Computed values

Task: estimate the HISS result for the arsenic dangling bond backed by one indium and two gallium atoms in the vicinity of the Al2O3/In0.5Ga0.5As(110) interface (1.1 Å into the In0.5Ga0.5As from interface 2, the lower (110) face of In0.5Ga0.5As against Al2O3, total charge -1, reaction: As-H + H in a bond of the channel → bare As + H2) (remark: one path at one site in one model; the bonds that change differ from those named; the products have a lower arrangement; not checked against measurements).
Answer: energy of the final state relative to the neutral dangling bond alone, H2 in the gas and an electron at the conduction edge of In0.5Ga0.5As 0.33 eV